{"formula": "Al3 B6 Co20", "sg": "Fm3̄m", "xc": "r²SCAN", "K0 [GPa]": 219}
{"formula": "V3GaC2", "sg": "P63/mmc", "case": "(10-10) surface", "xc": "r²SCAN", "work function [eV]": 4.25}
{"formula": "Bi14 O24 W1", "sg": "P1", "xc": "r²SCAN", "volume [Å³ per atom]": 17.1}
{"formula": "calcium copper titanate (CaCu₃Ti₄O₁₂)", "sg": "Im3̄", "xc": "r²SCAN", "fully quasi-harmonic mean linear thermal expansivity at T = 300 K computed with r2SCAN [ppm/K]": 11.8, "percentage of the positive CTE contribution offset by negative-Grüneisen modes at 300 K (r2SCAN) [%]": 0.00}
{"formula": "Bi2 In4 S9", "sg": "P2₁/m", "xc": "r²SCAN+rVV10", "density ρ [g/cm^3]": 5.50, "energy relative to the most stable decomposition products [meV per atom]": 4, "cohesive energy per atom [eV/atom]": 3.56}
{"formula": "Be8 Fe1 Ge3 P16 Si4", "sg": "I4̄", "xc": "HSE", "computed electronic band gap [eV]": 0.00}
{"formula": "calcium-ferrite-type CaGa₂O₄", "case": "interstitial oxygen (Oᵢ)", "xc": "the study of a defect in HSE06 (with r²SCAN's lattice and size correction)", "HSE06 donor charge transition level below the conduction band minimum [eV]": 4.20, "acceptor transition level of the defect above the valence band maximum (HSE06) [eV]": 3.93, "deepest defect transition level measured from the nearer of the VBM and CBM (HSE06) [eV]": 1.16}
{"formula": "Bi1 Pt1 Ti6 (221)", "sg": "Pm3̄", "xc": "r²SCAN", "work function [eV]": 3.49}
{"formula": "Gd7TmGa8O24", "sg": "Cm", "xc": "r²SCAN", "formation energy per atom [eV/atom]": -2.95}
{"formula": "K4(CO3)2·3H2O", "sg": "C2/c", "case": "neutral K vacancy", "xc": "r²SCAN", "total magnetic moment change ΔM upon vacancy formation [μB]": 0.43}
{"formula": "Ga3 Rh1 Y3 (201̄)", "sg": "C2/m", "xc": "RPBE", "remark": "on (20−1), next to Ga and Y", "dissociation barrier of adsorbed N₂ (RPBE) [eV]": 0.89, "Ea(N₂(g) dissociative adsorption, RPBE) [eV]": 0.20, "dissociative chemisorption energy of N₂ with fragments on neighbouring sites at the RPBE level [eV]": -2.14, "N₂ dissociation TS energy (RPBE) [eV]": 0.204}
{"formula": "As1 Sb4 Te7", "sg": "P3̄m1", "xc": "r²SCAN+rVV10", "Wulff shape elongation": 1, "equilibrium morphology flatness": 1.755, "surface area fraction of the dominant form on the equilibrium crystal shape [%]": 38, "⟨γ⟩_Wulff [J/m2]": 0.27, "formation energy ΔEf for a 5 nm crystallite [eV/atom]": 0.011, "particle sphericity from the Wulff construction": 0.88}
{"formula": "Cs2 Ga2 O7 Sb2", "sg": "P3̄m1", "xc": "r²SCAN", "volume [Å³ per atom]": 20.5}
{"formula": "TiP", "sg": "P63/mmc", "xc": "r²SCAN+rVV10", "volume [Å³ per atom]": 15.4}
{"formula": "Ca3 O32 V12 Zn1", "sg": "C2/m", "xc": "HSE", "volume [Å³ per atom]": 13.1}
{"formula": "wolframite-type ScTaO4", "sg": "P2/c", "case": "As on O's site", "xc": "the study of a defect (r²SCAN, along one configuration coordinate)", "FWHM of the defect emission band at 300 K [eV]": 0.61, "Huang-Rhys factor of the defect": 16.4}
{"formula": "O9 Te4", "sg": "R3̄", "xc": "r²SCAN+rVV10", "K0 [GPa]": 53}
{"formula": "Ag1 Cd1 Cu1 Ge1 Se4", "sg": "I4̄", "case": "lithium interstitial defect (Liᵢ)", "xc": "the study of a defect (r²SCAN, against HSE06's band edges)", "ΔEf of the defect at midgap under optimal growth conditions for its formation [eV]": 0.58, "interstitial formation energy at mid-gap (elemental reference) [eV]": -1.51}
{"formula": "zinc tetraphosphide (ZnP₄)", "sg": "P4₁2₁2", "xc": "r²SCAN+rVV10, with faces that a learned potential relaxed and DFT didn't", "formation energy of a 5 nm nanoparticle from MLIP-relaxed slabs (no DFT relaxation) [eV/atom]": -0.031}
{"formula": "IrSi29N40", "sg": "P1", "case": "(010) surface", "xc": "r²SCAN", "remark": "may be polar", "E_surf [J/m2]": 2.47}
{"formula": "C1 Ca3 Te1", "sg": "Pm3̄m", "xc": "r²SCAN", "volume [Å³ per atom]": 25.2}
{"formula": "Al3 Ta1 Zr4 (110)", "sg": "I4/mcm", "xc": "r²SCAN", "work function [eV]": 4.10}
{"formula": "Co3 Li4 Ni5 O16", "sg": "Cm", "xc": "r²SCAN+U", "volume [Å³ per atom]": 9.1}
{"formula": "Al31 C16 S8 Sb1 Se8", "sg": "P1", "xc": "HSE06 with spin-orbit coupling", "difference between the minimum direct gap and the fundamental gap (HSE06+SOC) [eV]": 0.38}